Simulation summary

At the DFT-r2SCAN level, Sr3Ga2TaO9 (P-3m1) shows a density of electronic states at ε_F of 0.20 per eV per atom.
According to DFT-r2SCAN, YCoRuSi2 (I-4m2) has a spectral width of the indefinite-permittivity range of 0.00 eV and an interband ε_2 averaged over 800–2500 nm of 21.
At the r²SCAN+rVV10 level, C8H10K2N2Zn (C2/c) shows an effective mass of electrons of 5.00 m₀.
According to DFT-r2SCAN, CuAg6Zn5 (Immm) has a Re ε_r at 633 nm wavelength of -14 and an absorptive part ε_2 of the complex permittivity for 633 nm light of 4.2.
At the DFT-r2SCAN level, Fr3RuH7 (Fmm2) shows an effective mass of electrons of 0.55 m₀.
According to DFT-r2SCAN, La2Rh4Ge3Bi (P-4m2) has a mean atoms-in-molecules (AIM) charge on La of 1.60 e, a mean atoms-in-molecules (AIM) charge on Rh of -0.80 e, a mean atoms-in-molecules (AIM) charge on Ge of -0.04 e and a mean atoms-in-molecules (AIM) charge on Bi of 0.13 e.
According to DFT-r2SCAN, Ba2(Se2O5)(SeO3) (P-1) has an occupation n_5p per Ba atom of 5.9, a barycentre of the filled part of the Ba 5p band referenced to the valence band edge E_v of -10.35 eV, an occupation n_4p per Se atom of 2.2, a barycentre of the filled part of the Se 4p band referenced to the valence band edge E_v of -4.54 eV, an occupation n_2p per O atom of 5.0 and a barycentre of the filled part of the O 2p band referenced to the valence band edge E_v of -2.34 eV.
At the r²SCAN+U level, GaCrWO6 (P42nm) shows an average Bader volume per Ga atom of 6.9 Å3, an average Bader volume per Cr atom of 7.7 Å3, an average Bader volume per W atom of 8.4 Å3 and an average Bader volume per O atom of 11.7 Å3.
Experiment gives Lu2Ti2O7 (Fd-3m) a density of 7.29 g/cm³. At the DFT-r2SCAN level, Lu2Ti2O7 (P21) shows an E_above_hull of 0.0 meV per atom, a cohesive energy of the solid of 7.06 eV/atom and a calculated density of 7.43 g/cm3.
According to DFT-r2SCAN, La7S (Cmcm) has an average Bader volume per La atom of 36.1 Å3 and an average Bader volume per S atom of 26.4 Å3.
According to DFT-r2SCAN, ScNbP (Pnma) has a Re ε_r at 633 nm wavelength of 5.4 and an absorptive part ε_2 of the complex permittivity for 633 nm light of 24.
At the DFT-r2SCAN level, Rb2NpZrO6 (Fm-3m) shows a cell volume per atom of 14.9 Å³/atom.
At the DFT-r2SCAN level, Mn6RuIr (P4/m) shows a Mn-projected spin moment magnitude from a calculation with spin-orbit coupling of 3.62 μ_B.
According to r²SCAN+U, CoP4O12 (C2/c) has an electric field gradient (EFG) V_zz at cobalt nuclei of 17.8 ×10²¹ V/m², an EFG asymmetry parameter η at the Co site of 0.22, an absolute value of the nuclear quadrupole coupling constant of cobalt of 181 MHz and a frequency of the uppermost Co NQR line of 38.5 MHz.
According to r²SCAN+rVV10, RbKSn2Br6 (R3) has an occupation n_4p per Rb atom of 6.0, a barycentre of the filled part of the Rb 4p band referenced to the valence band edge E_v of -10.56 eV, an occupation n_3p per K atom of 6.0, a barycentre of the filled part of the K 3p band referenced to the valence band edge E_v of -13.41 eV, an occupation n_5s per Sn atom of 1.9 and a barycentre of the filled part of the Sn 5s band referenced to the valence band edge E_v of -5.33 eV.
At the DFT-HSE06 level, dolomite-type BaTi(BO3)2 shows a theoretical smallest direct gap of 4.24 eV and a theoretical E_g (with SOC) of 4.24 eV.
At the DFT-r2SCAN level, Sc2SiAs (Cmcm) shows a density of electronic states at ε_F of 0.30 per eV per atom.
According to DFT-r2SCAN, TiV3Mn4 (Pmmm) has a cell volume per atom of 13.2 Å³/atom.
According to r²SCAN+rVV10, Rb2PaNp2Se6 (C2/m) has an n-type DOS effective mass of 2.8 m₀, an effective conduction band density of states (300 K) of 1.2e+20 per cm³, a spacing of the two lowest conduction bands in the spin channel of the CBM of 0.00 eV, an absolute energy difference between the majority- and minority-spin conduction band edges of 0.45 eV, a hole effective mass m_p* of 36 m₀ and a density-of-states mass m_d* for holes of 12 m₀.
According to r²SCAN shifted to the HSE06 gap, NH4Zn4(NH3)(PO4)3 (P-1) has a static refractive index n(0) of 1.58, an optical dielectric constant of 2.48, a real part of the complex refractive index at 589 nm of 1.59, a zero-frequency electronic birefringence Δn(0) of 0.010, an optical anisotropy Δn (589 nm) of 0.011 and a ν_d of 70.
According to r²SCAN+rVV10, Be4(P2S6)3 (C2/m) has a CB effective mass m_n* within the layers of 0.94 m₀, an n-type DOS effective mass of 2.1 m₀, an effective conduction band density of states (300 K) of 7.4e+19 per cm³, a CB1–CB2 separation of 0.17 eV, a hole effective mass m_p* of 1.9 m₀ and a hole mass m_h along the layers of 1.4 m₀.
At the DFT-r2SCAN level, ScZr2GaC (P4/mmm) shows a ρλ along the worst axis of 17.8 ×10⁻¹⁶ Ω m².
At the DFT-r2SCAN level, Ag2TaSbO6 (Fm-3m) shows an n-type DOS effective mass of 0.34 m₀, an effective conduction band density of states (300 K) of 4.9e+18 per cm³, a CB1–CB2 separation of 1.80 eV, a hole effective mass m_p* of 2.6 m₀, a density-of-states mass m_d* for holes of 5.2 m₀ and an effective valence band density of states (300 K) of 3e+20 per cm³.
At the DFT-r2SCAN level, Ti3Nb2Si4 (P21/c) shows a ρλ along the worst axis of 52.5 ×10⁻¹⁶ Ω m².
At the DFT-r2SCAN level, La3Rh7Sb4 (C2/m) shows an E_form of -0.82 eV/atom.
At the DFT-r2SCAN level, CuAg4Ga4 (I4/mmm) shows an E_form of 0.07 eV/atom.
According to DFT-r2SCAN, Ca2Pd5Ge2 (P4/mmm) has an occupation n_4d per Pd atom of 9.4, a centre of gravity of the occupied Pd 4d states with respect to the Fermi energy of -3.02 eV, an occupation n_4s per Ge atom of 1.4, a centre of gravity of the occupied Ge 4s states with respect to the Fermi energy of -9.26 eV, an occupation n_4p per Ge atom of 3.1 and a centre of gravity of the occupied Ge 4p states with respect to the Fermi energy of -3.51 eV.
At the DFT-r2SCAN level, ScHf2Ge2 (P4/mbm) shows a mean atoms-in-molecules (AIM) charge on Sc of 1.37 e, a mean atoms-in-molecules (AIM) charge on Hf of 1.10 e and a mean atoms-in-molecules (AIM) charge on Ge of -1.79 e.
At the r²SCAN+U+rVV10 level, Cs3RbV2Br9 (C2/m) shows a separation of the two highest valence bands in the VBM spin channel of 0.46 eV.
At the DFT-r2SCAN level, SrPtNpO6 (P-31c) shows an absolute value of the nuclear quadrupole coupling constant of oxygen of 6.70 MHz and a frequency of the uppermost O NQR line of 1.95 MHz.
According to DFT-r2SCAN, YRuPtSi2 (I-4m2) has a theoretical E_g (with SOC) of 0.00 eV.
According to DFT-r2SCAN, Y2PtCu3 (Pmm2) has an occupation n_4d per Y atom of 2.1, a centre of gravity of the occupied Y 4d states with respect to the Fermi energy of -2.67 eV, an occupation n_5d per Pt atom of 9.1, a centre of gravity of the occupied Pt 5d states with respect to the Fermi energy of -3.53 eV, an occupation n_3d per Cu atom of 9.7 and a centre of gravity of the occupied Cu 3d states with respect to the Fermi energy of -3.12 eV.